{"formula": "gas-phase reaction LuEt3 → LuHEt2 + C2H4", "xc": "r²SCAN-D4//PBE0-D3(BJ)", "remark": "not checked against measurements; the saddle lies below the separated products", "single-step barrier height in enthalpy at 298 K [kJ/mol]": 71.9}
{"formula": "oxidative-addition channel of the gas-phase Ir(acac)(CO)2 + CH4 reaction leading to IrH(acac)(CH3)(CO)2", "case": "acac: acetylacetonate", "xc": "PW6B95-D3(BJ)//ωB97X-D3(BJ)", "remark": "the same calculation in ωB97M-V missed its lab check on activation energies", "enthalpy barrier at 298 K with respect to the free reactants on the singlet potential energy surface [kJ/mol]": 178.4}
{"formula": "the gas-phase protolysis MoOF4 + HN(CH3)2 → MoO(N(CH3)2)F3 + HF", "xc": "PBE0-D3(BJ)//ωB97X-D3(BJ)", "remark": "the same calculation in ωB97M-V missed its lab check on activation energies", "enthalpy barrier at 298 K with respect to the free reactants on the singlet potential energy surface [kJ/mol]": 18.7}
{"formula": "gas-phase reaction RuCp(allyl)(CO) + NH3 → Ru(allyl)(NH2)(CO) + CpH", "xc": "r²SCAN-D4//PBE0-D3(BJ)", "remark": "not checked against measurements; the saddle lies below the separated products; the barrier from the reactants' complex may be much higher", "single-step enthalpy barrier at 298 K from separated reactants [kJ/mol]": 141.7}
{"formula": "gas-phase protolysis Ir(acac)(CO)2 + H2O2 → Ir(OOH)(CO)2 + Hacac", "case": "Hacac: acetylacetone (enol), acac: acetylacetonate", "xc": "ωB97M-V//ωB97X-D3(BJ)", "remark": "this method missed its lab check on activation energies; the saddle lies below the separated products; part of the path wasn't followed, so the barrier may be higher", "enthalpy barrier at 298 K with respect to the free reactants on the singlet potential energy surface [kJ/mol]": 37.7}
{"formula": "the gas-phase oxidative addition RhCl(CO)2 + N2H4 → Rh(NH2)2Cl(CO)2", "xc": "PW6B95-D3(BJ)//ωB97X-D3(BJ)", "remark": "the same calculation in ωB97M-V missed its lab check on activation energies; spin-contaminated", "enthalpy barrier at 298 K with respect to the free reactants on the singlet potential energy surface [kJ/mol]": 57.7}
{"formula": "gas-phase reaction PH2(NEtMe) → PH + HNEtMe", "xc": "ωB97M-V//PBE0-D3(BJ)", "remark": "not checked against measurements; the saddle lies below the separated products; the products need a change of spin", "single-step barrier height in enthalpy at 298 K [kJ/mol]": 215.1, "Gibbs free energy of activation at 298 K and 1 bar (one step) [kJ/mol]": 216, "Gibbs free energy of activation at 500 K and 1 bar (one step) [kJ/mol]": 217, "Gibbs free energy of activation at 700 K and 1 bar (one step) [kJ/mol]": 217}
{"formula": "gas-phase reaction Zr(CH3)2Cp2 → Zr(CH2)Cp2 + CH4", "xc": "ωB97M-V//PBE0-D3(BJ)", "remark": "this method missed its lab check on main-group barriers", "activation enthalpy of an individual reaction step at 298 K [kJ/mol]": 171.5}
{"formula": "gas-phase reaction Ru(MeCp)(dmpd) + NH3 → Ru(dmpd)(NH2) + MeCpH", "case": "dmpd: 2,4-dimethylpentadienyl", "xc": "r²SCAN-D4//PBE0-D3(BJ)", "remark": "not checked against measurements; the saddle lies below the separated products; the barrier from the reactants' complex may be much higher", "single-step enthalpy barrier at 298 K from separated reactants [kJ/mol]": 155.8}
{"formula": "gas-phase conversion of SiCl(CH3)3 to SiI(CH3)3 via protonolysis by HI with release of HCl", "xc": "PW6B95-D3(BJ)//ωB97X-D3(BJ)", "remark": "the same calculation in ωB97M-V missed its lab check on activation energies", "enthalpy barrier at 298 K with respect to the free reactants on the singlet potential energy surface [kJ/mol]": 146.4}
{"formula": "gas-phase reaction SiF(CH3)3 → SiF(CH2)(CH3) + CH4", "xc": "r²SCAN+rVV10//PBE0-D3(BJ)", "remark": "the same calculation in ωB97M-V missed its lab check on main-group barriers", "activation enthalpy of an individual reaction step at 298 K [kJ/mol]": 349.9}
{"formula": "the gas-phase reaction (CH3)3CNH2 → CH3C(CH2)CH3 + NH3", "xc": "PBE0-D3(BJ)", "remark": "the same calculation in ωB97M-V missed its lab check on main-group barriers", "activation enthalpy of an individual reaction step at 298 K [kJ/mol]": 279.8, "activation entropy at 298 K and 1 bar (one step) [J/(mol K)]": 7}
{"formula": "gas-phase reaction Ir(iPr-amd)(cod) + NH3 → Ir(NH2)(cod) + HiPr-amd", "case": "cod: 1,5-cyclooctadiene, iPr-amd: N,N'-diisopropylacetamidinato", "xc": "PBE0-D3(BJ)", "remark": "not checked against measurements; the saddle lies below the separated products; the barrier from the reactants' complex may be much higher", "single-step enthalpy barrier at 298 K from separated reactants [kJ/mol]": 0.9, "entropy of the transition state relative to the separated reactants at 298 K and 1 bar, single step [J/(mol K)]": -165}
{"formula": "gas-phase reaction Ru(cyclo[CHCHCHCHN])(EtCp) + Si(OH)(OSiH3)3 → Ru(EtCp)(OH) + Si(OSiH3)3(cyclo[NCHCHCHCH])", "case": "second reactant: a molecular model of a lone silanol; surface modeled: silica", "xc": "ωB97M-V//ωB97X-D3(BJ)", "remark": "not checked against measurements; the saddle lies below the separated products", "enthalpy barrier at 298 K with respect to the free reactants on the singlet potential energy surface [kJ/mol]": 59.9}
{"formula": "gas-phase reaction ZrCl3(NHiPr) → ZrHCl3 + HN=CMe2", "xc": "r²SCAN-D4//PBE0-D3(BJ)", "remark": "not checked against measurements; the saddle lies below the separated products", "single-step barrier height in enthalpy at 298 K [kJ/mol]": 143.6}
{"formula": "gas-phase reaction HCl + cyclo[OSiH2OSiH2OSiH2OSiH2] → HOSiH2OSiH2OSiH2OSiH2Cl", "case": "second reactant: a molecular model of a siloxane ring of four Si; surface modeled: silica", "xc": "PBE0-D3(BJ)//ωB97X-D3(BJ)", "remark": "not checked against measurements; part of the path wasn't followed, so the barrier may be higher", "enthalpy barrier at 298 K with respect to the free reactants on the singlet potential energy surface [kJ/mol]": 68.4}
{"formula": "the gas-phase reaction SrCp2 + H2O → SrCp(OH) + CpH", "xc": "r²SCAN-D4//PBE0-D3(BJ)", "remark": "not checked against measurements; the saddle lies below the separated products; the barrier from the reactants' complex may be much higher", "single-step enthalpy barrier at 298 K from separated reactants [kJ/mol]": -2.3}
{"formula": "gas-phase reaction SiMe3(NHMe) → SiHMe3 + HN=CH2", "xc": "r²SCAN-D4//PBE0-D3(BJ)", "remark": "not checked against measurements", "single-step barrier height in enthalpy at 298 K [kJ/mol]": 320.6}
{"formula": "the gas-phase oxidative addition Ru(cymene) + HI → RuH(cymene)I", "case": "cymene: p-cymene", "xc": "r²SCAN-D4//ωB97X-D3(BJ) (ωB97X-V for some structures)", "remark": "the same calculation in ωB97M-V missed its lab check on activation energies", "enthalpy of activation at 298 K (triplet pathway, from separated reactants) [kJ/mol]": -81.4}
{"formula": "gas-phase reaction AsH2(hmds) → AsH + SiMe3(NHSiMe3)", "case": "hmds: bis(trimethylsilyl)amido", "xc": "ωB97M-V//PBE0-D3(BJ)", "remark": "not checked against measurements; the products need a change of spin", "single-step barrier height in enthalpy at 298 K [kJ/mol]": 186.1, "Gibbs free energy of activation at 298 K and 1 bar (one step) [kJ/mol]": 185, "Gibbs free energy of activation at 500 K and 1 bar (one step) [kJ/mol]": 185, "Gibbs free energy of activation at 700 K and 1 bar (one step) [kJ/mol]": 186}
{"formula": "gas-phase protolysis Cu(iPr-amd) + N2H4 → Cu(NH2NH) + HiPr-amd", "case": "HiPr-amd: N,N'-diisopropylacetamidine, iPr-amd: N,N'-diisopropylacetamidinate", "xc": "PBE0-D3(BJ)//ωB97X-D3(BJ)", "remark": "the same calculation in ωB97M-V missed its lab check on activation energies; the saddle lies below the separated products", "enthalpy barrier at 298 K with respect to the free reactants on the singlet potential energy surface [kJ/mol]": -85.7}
{"formula": "gas-phase reaction WOCl4 + H2O → WOCl3(OH) + HCl", "xc": "CCSD(T)//PBE0-D3(BJ)", "remark": "not checked against measurements; the barrier from the reactants' complex may be much higher", "single-step enthalpy barrier at 298 K from separated reactants [kJ/mol]": 18.5}
{"formula": "the gas-phase silylation WH2Cp2 + SiH4 → WH(SiH3)Cp2 + H2", "xc": "PW6B95-D3(BJ)//ωB97X-D3(BJ)", "remark": "not checked against measurements", "enthalpy barrier at 298 K with respect to the free reactants on the singlet potential energy surface [kJ/mol]": 188.7}
{"formula": "gas-phase reaction SiCl3(OtBu) → SiCl3(OH) + Me2C=CH2", "xc": "r²SCAN-D4//PBE0-D3(BJ)", "remark": "not checked against measurements", "single-step barrier height in enthalpy at 298 K [kJ/mol]": 170.2}
{"formula": "the gas-phase reaction Zr(NMe2)3(OEt) → ZrH(NMe2)3 + MeCHO", "xc": "CCSD(T)//PBE0-D3(BJ)", "remark": "not checked against measurements; the saddle lies below the separated products", "single-step barrier height in enthalpy at 298 K [kJ/mol]": 208.0}
{"formula": "gas-phase reaction Zr(tBu)(OMe)3 → ZrH(OMe)3 + Me2C=CH2", "xc": "ωB97M(2)//PBE0-D3(BJ)", "remark": "not checked against measurements", "single-step barrier height in enthalpy at 298 K [kJ/mol]": 141.2}
{"formula": "the gas-phase reaction Si(vinyl)F3 → SiHF3 + C2H2", "xc": "CCSD(T)//PBE0-D3(BJ)", "remark": "not checked against measurements", "single-step barrier height in enthalpy at 298 K [kJ/mol]": 387.7}
{"formula": "gas-phase reaction ZrF4 + H2S → ZrF3(SH) + HF", "xc": "PBE0-D3(BJ)", "remark": "not checked against measurements; the saddle lies below the separated products; the barrier from the reactants' complex may be much higher", "single-step enthalpy barrier at 298 K from separated reactants [kJ/mol]": 44.0, "entropy of the transition state relative to the separated reactants at 298 K and 1 bar, single step [J/(mol K)]": -132}
{"formula": "gas-phase reaction Zr(nPr)Cl3 → ZrHCl3 + propene", "xc": "ωB97M-V//PBE0-D3(BJ)", "remark": "not checked against measurements; the saddle lies below the separated products", "single-step barrier height in enthalpy at 298 K [kJ/mol]": 105.7, "Gibbs free energy of activation at 298 K and 1 bar (one step) [kJ/mol]": 109, "Gibbs free energy of activation at 500 K and 1 bar (one step) [kJ/mol]": 111, "Gibbs free energy of activation at 700 K and 1 bar (one step) [kJ/mol]": 113}
{"formula": "the gas-phase reaction Si(CH3)3(N(CH3)2) + cyclo[CH2SiH2CH2SiH2] → Si(CH3)3(CH2SiH2CH2SiH2N(CH3)2)", "case": "second reactant: a molecular model of a carbosilane ring of two Si; surface modeled: a low-k organosilicate", "xc": "PW6B95-D3(BJ)//ωB97X-D3(BJ)", "remark": "not checked against measurements", "enthalpy barrier at 298 K with respect to the free reactants on the singlet potential energy surface [kJ/mol]": 128.2}
{"formula": "gas-phase reaction RuCpEt(CO)2 + H2O → RuEt(OH)(CO)2 + CpH", "xc": "CCSD(T)//PBE0-D3(BJ)", "remark": "not checked against measurements; the saddle lies below the separated products; the barrier from the reactants' complex may be much higher", "single-step enthalpy barrier at 298 K from separated reactants [kJ/mol]": 148.3}
{"formula": "gas-phase reaction SnI4 + NH3 → SnI3(NH2) + HI", "xc": "r²SCAN-D4//ωB97M-V", "remark": "not checked against measurements; the saddle lies below the separated products; the barrier from the reactants' complex may be much higher", "single-step enthalpy barrier at 298 K from separated reactants [kJ/mol]": 70.2}